initially bare InP(110), after adsorbing 8.2 HBr per nm², 1.47 nm² cell by r2SCAN+rVV10 (remark: a rebuilt layer, which a real surface needn't reach; from a provisional projection) -> mean ICOHP of the intact back bonds to P before the modification (surface In bonded to 1 Br of the added atoms) -4.62 eV, mean ICOHP of the intact back bonds to P after the modification (surface In bonded to 1 Br of the added atoms) -4.40 eV